Calculated properties

According to PET-OMAD-S (machine-learned potential), a 2D sheet of Ga6Te2SeS3 (remark: doubtful: the cell and its end members may not have kept one structure) has an enthalpy of mixing from the two-dimensional end members Ga2SeS and Ga2TeS of the same structure type of -2.581 meV/atom.